Calculated properties

crystal; symmetry; functional; free f ion's effective moment at 300 K [μB]
orthorhombic PuAl4; Imma; the free ion's multiplets; 1.4
trigonal EuMg2N2; P-3m1; the free ion's multiplets; 7.9
orthorhombic Sm2O3; Cmc21; the free ion's multiplets; 1.6